* single layer SiGeSe2 of SnS type (upper: Si and Se, lower: Ge and Se), fixed-cell uniform switching path, s the path length in the coordinates of every atom: r2SCAN+rVV10 (remark: not checked against measurements; the gap closes away from the polar form, so it's sensitive to the k-mesh) ΔE at s = 2 Å relative to the starting configuration 481.9 meV per 4-atom cell, ΔE at s = 2.27 Å relative to the starting configuration 135.3 meV per 4-atom cell, ΔE at s = 2.51 Å relative to the starting configuration -0.1 meV per 4-atom cell